| crystal | functional | remark | n-type SBH [eV] | p-type SBH [eV] |
|---|---|---|---|---|
| CoSi(100) on top of Bi2Se3O10(110) | r2SCAN+rVV10 with HSE06 band edges | this method failed a lab check: a barrier's change between two metals on one substrate | 1.43 | 3.26 |
| monolayer WSSe (S side down) on TiC(100) | r2SCAN+rVV10 with HSE06 band edges | this method failed a lab check: a barrier's change between two contacts, against spectra | 0.593 | 1.34 |